{"formula": "TeO2(101) on RbNdSe2(10-14)", "xc": "r2SCAN+rVV10 with HSE06 band edges", "remark": "4f levels left out", "barrier height for holes going from TeO2 to RbNdSe2 [eV]": -1.85, "barrier height for electrons going from RbNdSe2 to TeO2 [eV]": -0.236}
{"formula": "Lu2O3(110) on Gd2O3(110)", "xc": "r2SCAN+rVV10 with HSE06 band edges", "remark": "4f levels left out", "barrier height for holes going from Lu2O3 to Gd2O3 [eV]": -0.0136, "barrier height for electrons going from Gd2O3 to Lu2O3 [eV]": 0.311}
{"formula": "BaF2(111) on RbLaS2(0001)", "xc": "r2SCAN+rVV10 with HSE06 band edges", "barrier height for holes going from BaF2 to RbLaS2 [eV]": -5.32, "barrier height for electrons going from RbLaS2 to BaF2 [eV]": 0.0875}
{"formula": "GaPO4(0001) on SnO2(100), lattice match 2", "xc": "r2SCAN+rVV10 with HSE06 band edges", "barrier height for holes going from GaPO4 to SnO2 [eV]": -0.296, "barrier height for electrons going from SnO2 to GaPO4 [eV]": 3.56}
{"formula": "F-43m InP(110) on R-3c TeO3(11-20)", "xc": "r2SCAN+rVV10 with HSE06 band edges", "barrier height for holes going from InP to TeO3 [eV]": 2.48, "barrier height for electrons going from TeO3 to InP [eV]": 0.714}
{"formula": "Fm-3m CeO2(111) on P63/mmc WSe2(0001)", "xc": "r2SCAN+rVV10 with HSE06 band edges", "barrier height for holes going from CeO2 to WSe2 [eV]": -2.09, "barrier height for electrons going from WSe2 to CeO2 [eV]": -0.0306}
{"formula": "Th3P4(100) on Ba3P4(110)", "xc": "r2SCAN+rVV10 with HSE06 band edges", "barrier height for holes going from Th3P4 to Ba3P4 [eV]": 0.431, "barrier height for electrons going from Ba3P4 to Th3P4 [eV]": -0.0929}
{"formula": "BiNbO4(010) on YTaO4(001)", "xc": "r2SCAN+rVV10 with HSE06 band edges", "barrier height for holes going from BiNbO4 to YTaO4 [eV]": 2.63, "barrier height for electrons going from YTaO4 to BiNbO4 [eV]": 1.14}
{"formula": "NaYS2(0001) on Pb3O4(110)", "xc": "r2SCAN+rVV10 with HSE06 band edges", "barrier height for holes going from NaYS2 to Pb3O4 [eV]": 0.156, "barrier height for electrons going from Pb3O4 to NaYS2 [eV]": 1.60}
{"formula": "AgYTe2(001) on TiS3(001)", "xc": "r2SCAN+rVV10 with HSE06 band edges", "barrier height for holes going from AgYTe2 to TiS3 [eV]": 0.769, "barrier height for electrons going from TiS3 to AgYTe2 [eV]": 1.12}
{"formula": "BeAl2O4(101) on ZnO(11-20)", "xc": "r2SCAN+rVV10 with HSE06 band edges", "barrier height for holes going from BeAl2O4 to ZnO [eV]": -1.56, "barrier height for electrons going from ZnO to BeAl2O4 [eV]": 4.33}
{"formula": "XeF3(10-1) on cubic CdS(111)A", "xc": "r2SCAN+rVV10 with HSE06 band edges", "barrier height for holes going from XeF3 to CdS [eV]": -0.871, "barrier height for electrons going from CdS to XeF3 [eV]": 1.25}
{"formula": "ZnTe(110) on Ho2O3(110)", "xc": "r2SCAN+rVV10 with HSE06 band edges", "remark": "4f levels left out", "barrier height for holes going from ZnTe to Ho2O3 [eV]": 2.37, "barrier height for electrons going from Ho2O3 to ZnTe [eV]": -1.13}
{"formula": "SiGe(110) on CaTiO3(100), lattice match 2", "xc": "r2SCAN+rVV10 with HSE06 band edges", "barrier height for holes going from SiGe to CaTiO3 [eV]": 3.84, "barrier height for electrons going from CaTiO3 to SiGe [eV]": 0.925}
{"formula": "SnS2(0001) on BaSnF6(11-20)", "xc": "r2SCAN+rVV10 with HSE06 band edges", "barrier height for holes going from SnS2 to BaSnF6 [eV]": 3.83, "barrier height for electrons going from BaSnF6 to SnS2 [eV]": -1.64}
{"formula": "MgTa2O6(101) on rhombohedral Al2O3(01-12)", "xc": "r2SCAN+rVV10 with HSE06 band edges", "barrier height for holes going from MgTa2O6 to Al2O3 [eV]": 1.68, "barrier height for electrons going from Al2O3 to MgTa2O6 [eV]": -2.07}
{"formula": "BaBr2(001) on MoSe2(0001)", "xc": "r2SCAN+rVV10 with HSE06 band edges", "barrier height for holes going from BaBr2 to MoSe2 [eV]": -1.09, "barrier height for electrons going from MoSe2 to BaBr2 [eV]": 2.70}
{"formula": "trigonal GeO2(10-10) on cubic ZnS(110)", "xc": "r2SCAN+rVV10 with HSE06 band edges", "barrier height for holes going from GeO2 to ZnS [eV]": -2.21, "barrier height for electrons going from ZnS to GeO2 [eV]": -0.184}
{"formula": "BaF2(110) on SnTe(110), lattice match 2", "xc": "r2SCAN+rVV10 with HSE06 band edges", "barrier height for holes going from BaF2 to SnTe [eV]": -5.27, "barrier height for electrons going from SnTe to BaF2 [eV]": 3.31}
{"formula": "R3m RbIO3(11-20) on F-43m SiC(100), fit 2", "xc": "r2SCAN+rVV10 with HSE06 band edges", "barrier height for holes going from RbIO3 to SiC [eV]": -1.07, "barrier height for electrons going from SiC to RbIO3 [eV]": 0.296}
{"formula": "TiO2(100) [P42/mnm] on Sr3P4(010)", "xc": "r2SCAN+rVV10 with HSE06 band edges", "barrier height for holes going from TiO2 to Sr3P4 [eV]": -2.40, "barrier height for electrons going from Sr3P4 to TiO2 [eV]": -0.526}
{"formula": "Cmc21 Ca3Ti2O7(100) on C2/m As2Te3(001)", "xc": "r2SCAN+rVV10 with HSE06 band edges", "barrier height for holes going from Ca3Ti2O7 to As2Te3 [eV]": -2.31, "barrier height for electrons going from As2Te3 to Ca3Ti2O7 [eV]": 1.05}
{"formula": "I-4 BPO4(100) on I4/mmm Ca4P2O(001)", "xc": "r2SCAN+rVV10 with HSE06 band edges", "barrier height for holes going from BPO4 to Ca4P2O [eV]": -8.07, "barrier height for electrons going from Ca4P2O to BPO4 [eV]": -0.467}
{"formula": "Pbam PbZrO3(001) on I-42d CdSnAs2(100)", "xc": "r2SCAN+rVV10 with HSE06 band edges", "barrier height for holes going from PbZrO3 to CdSnAs2 [eV]": -1.43, "barrier height for electrons going from CdSnAs2 to PbZrO3 [eV]": 1.91}
{"formula": "Li2Se(110) on LiAlGe(110)", "xc": "r2SCAN+rVV10 with HSE06 band edges", "barrier height for holes going from Li2Se to LiAlGe [eV]": -2.94, "barrier height for electrons going from LiAlGe to Li2Se [eV]": 0.412}
{"formula": "Ca3SnO(110) on SrF2(110)", "xc": "r2SCAN+rVV10 with HSE06 band edges", "barrier height for holes going from Ca3SnO to SrF2 [eV]": 7.87, "barrier height for electrons going from SrF2 to Ca3SnO [eV]": -0.960}
{"formula": "MgSe2(100) on NaBr(100)", "xc": "r2SCAN+rVV10 with HSE06 band edges", "barrier height for holes going from MgSe2 to NaBr [eV]": 1.91, "barrier height for electrons going from NaBr to MgSe2 [eV]": -0.761}
{"formula": "TmN(100) on MgTa2O6(100)", "xc": "r2SCAN+rVV10 with HSE06 band edges", "remark": "4f levels left out", "barrier height for holes going from TmN to MgTa2O6 [eV]": 4.36, "barrier height for electrons going from MgTa2O6 to TmN [eV]": 0.851}
{"formula": "Cu3TaSe4(110) on LiO(11-20)", "xc": "r2SCAN+rVV10 with HSE06 band edges", "barrier height for holes going from Cu3TaSe4 to LiO [eV]": 1.44, "barrier height for electrons going from LiO to Cu3TaSe4 [eV]": -0.525}
{"formula": "Cu2SiSe3(010) on Ba2ZnAs2(010)", "xc": "r2SCAN+rVV10 with HSE06 band edges", "barrier height for holes going from Cu2SiSe3 to Ba2ZnAs2 [eV]": -0.390, "barrier height for electrons going from Ba2ZnAs2 to Cu2SiSe3 [eV]": -0.0933}
{"formula": "Bi2Se3(0001) on TbVO4(100)", "xc": "r2SCAN+rVV10 with HSE06 band edges", "remark": "4f levels left out", "barrier height for holes going from Bi2Se3 to TbVO4 [eV]": 2.65, "barrier height for electrons going from TbVO4 to Bi2Se3 [eV]": -1.58}
{"formula": "Fd-3m La2Zr2O7(110) on F-43m GaP(110)", "xc": "r2SCAN+rVV10 with HSE06 band edges", "barrier height for holes going from La2Zr2O7 to GaP [eV]": -2.64, "barrier height for electrons going from GaP to La2Zr2O7 [eV]": 0.695}